Simulation summary

r2SCAN gives orthorhombic RbLiPu2S4 [Cmcm, #63] an average partial charge on rubidium by Bader partitioning of 0.82 e, an average partial charge on lithium by Bader partitioning of 0.87 e, an average partial charge on plutonium by Bader partitioning of 1.83 e and an average partial charge on sulfur by Bader partitioning of -1.34 e.
r2SCAN predicts that orthorhombic ScPt2 [Pnma, #62] has an unscreened intraband plasma energy of 3.60 eV, a smallest principal value of unscreened ħω_p of 3.41 eV, a lowest bulk plasmon energy of 11.94 eV, a total solar absorptance of an opaque surface of 44 %, a visible light transmittance of a 10 nm film of 22 % and an energy width ΔE of the hyperbolic window of 0.00 eV.